First-principles data

PBEsol gives an yttrium dopant on a barium site (8-fold site) in Sn2Zn2Ba3 (C2/m, monoclinic) (1 in 12) a density of states within about 0.4 eV of the Fermi level of 0.694 states/eV per atom.

LDA predicts that Ag2YSi2 (I4/mmm, tetragonal) has a density of states within about 0.4 eV of the Fermi level of 0.244 states/eV per atom.